DFT results

Compound & Symmetry & Functional & Remark & Formation energy from the elements [eV/atom] & experiment \\
\hline
V2HfSi & Fm-3m & MACE-MPA-0 (machine-learned potential) & - & -0.17 & - \\
zinc blende indium antimonide & F$\bar{4}$3m, #216 & GGA-PBE & doubtful: it includes the strain energy of another functional's geometry & -0.10 & formation enthalpy = -30.5 kJ/mol, or -0.158 eV/atom (cubic, 298 K) \\